Computed values

formula & space group & system & theory & hole mass (harmonic mean over directions) [m_e] \\
\hline
hexagonal BP & P6$_{3}$/mmc, No. 194 & (0001) in-plane biaxial strain of +1.5% & r²SCAN & 0.392 \\